Simulation summary

crystal  space group  case  theory  remark  result
hexagonal lanthanum oxide  -  Cr-for-La substitution, net spin 2 μB at charge +1 and 3 μB at charge 0  DD-r2SCAN  -  E(+1/0) - E_VBM 3.08 eV; donor ionization energy (+1/0) 2.95 eV
4H-SiC  P63mc  B on C's site next to Be on Si's site, 4H polytype, charge 0, spin 1/2, on the hexagonal site of Si and the quasi-cubic site of C, about Cs symmetry, nucleus: Si with 3 C at 1.87 to 1.90 Å and 1 B at 1.93 Å, 1.93 Å from the atom with the most spin  DD-PBE0 on HSE06 geometries  this charge is never the stable one; probably depends on the cell's size; the isotropic part lacks core polarization  Fermi-contact hyperfine coupling a for silicon-29 8.83 MHz; b(²⁹Si) (A∥ = a + 2b) 0.28 MHz
SrTiO3 in the perovskite structure with 2 Ca and 2 Hf substituting for Sr and Ti, respectively, per 8 f.u.  -  one quasi-random cell, stress-free, space group P1, pseudocubic axes a ≤ b ≤ c  PBEsol  not checked against measurements; the perovskite cell's tilts and polarity may come from its cation order  largest cell-angle deviation Δθ_max from 90° 0.1 °
RuTi  Pm-3m  Cd migration by the vacancy mechanism, on Ru's site, paired with a vacancy of Ru, rich limits set by the pure elements or spontaneous vacancies, ignoring other compounds  optB86b-vdW on r2SCAN geometries  the same calculation in r2SCAN missed its lab check; an upper bound; diffusion in real samples may be far faster  diffusion activation energy at the equilibrium vacancy concentration under Ru-rich conditions 6.47 eV; diffusion activation energy at the equilibrium vacancy concentration under Ti-rich conditions 4.94 eV
MoO2Br2 on the Si-terminated tetragonal MoSi2(112) surface at an initial Br coverage of 6.5 atoms/nm²  -  1.24 nm² cell  rev-vdW-DF2  the surface itself rearranges; it may split as it lands; the layer has a lower arrangement that the search missed  r_max(Mo–O), adsorbate-internal bonds 2.04 Å
Si0.5Ge0.5(100)-(2×1):H, one H per dimer atom, with an Cl areal density of 3.3 nm⁻² replacing H  -  recoil ejection of SiCl from the surface, kick along the outward normal to the group SiCl as a whole, which has 3 Si-Ge bonds to the surface and whose Si lies 1.93 Å below the highest atom, 1.22 nm² cell at 0 K, one trajectory after a recoil of 8.046 eV  r2SCAN molecular dynamics  -  normal component of the SiCl kinetic energy after 126.7 fs 0.81 eV; normal component of the SiCl kinetic energy after 161.9 fs 0.54 eV; normal component of the SiCl kinetic energy after 205.9 fs 0.36 eV
gas-phase reaction Ti(CH3O)Cl3 + CH3OH → Ti(CH3O)2Cl2 + HCl  -  -  ωB97M-V//ωB97X-D3(BJ)  -  Eckart tunneling correction factor for the highest transition state at 100 °C 1.4; Eckart tunneling correction factor for the highest transition state at 200 °C 1.2; Eckart tunneling correction factor for the highest transition state at 300 °C 1.2; Eckart tunneling correction factor for the highest transition state at 400 °C 1.1
β-gallium oxide  -  Mg–In complex (Mg_Ga–In_Ga), charge +1, spin 1, on the Ga site with 6 O at a mean 2.00 Å and the Ga site with 6 O at a mean 2.00 Å, about C1 symmetry, nucleus: Ga with 4 O at 1.81 to 1.91 Å, 3.65 Å from the atom with the most spin  DD-PBE0 on HSE06 geometries  -  ⁶⁹Ga quadrupole coupling constant 32.8 MHz; atomic spin population (Voronoi partitioning) -0.005 electrons